Calculated properties

formula; case; theory; remark; result
Cu substituted on the Co site at the CoSi2 (fluorite) Σ9 (221)[1-10] symmetric tilt boundary; segregant areal density 0.79 nm^-2; r2SCAN meta-GGA; not checked against measurements; E_seg (best site, relative to the matching site in bulk CoSi2, negative if bound) -0.05 eV
oxidative addition reaction Rh(acac)(g) + HF(g) → RhH(acac)F(g); acac: acetylacetonate; transition-state theory with Eckart tunneling on PW6B95-D3(BJ)//ωB97X-D3(BJ); "the same calculation in ωB97M-V missed its lab check on rates; a ground state's spin is unsure; needs a change of spin, so may be far slower; another path, which needs no crossing of spins, may set the rate; may be far slower at low pressure"; "log10 of the HPL rate coefficient (cm³ molecule⁻¹ s⁻¹) on the singlet PES at 100 °C -13.3; log10 of the HPL rate coefficient (cm³ molecule⁻¹ s⁻¹) on the singlet PES at 200 °C -13.3; log10 of the HPL rate coefficient (cm³ molecule⁻¹ s⁻¹) on the singlet PES at 300 °C -13.3; log10 of the HPL rate coefficient (cm³ molecule⁻¹ s⁻¹) on the singlet PES at 400 °C -13.3"